First-principles data

rev-vdW-DF2 predicts that RuO4* → RuO3* + O* on Ru(10-11) (remark: it probably has a faster way to split) has a length of the breaking Ru-O bond in the transition state of 2.86 angstrom, a modulus of the imaginary harmonic frequency of the transition structure on a rigid slab of 49 cm^-1, a net Bader charge on the adsorbate in the activated complex of -2.09 e and a ZPVE correction to the forward barrier height of 0.00 eV.